Simulation summary

crystal, theory, interatomic distance R(Y-H) of the newly created bond in the first product [angstrom], Y–H Mayer bond order in the first product (new bond), Hirshfeld charge of Y in the first product [e], Al-C bond length in the second product (bond formed by the reaction) [angstrom], "Al-C Mayer BO (bond formed, product 2)", Hirshfeld partial charge q(Al) in the second product [e]
gas-phase ligand exchange YCp3 + AlH3 → YHCp2 + AlH2Cp, ωB97X-D3(BJ), 2.01, 0.95, 0.54, 2.23, 1.88, 0.40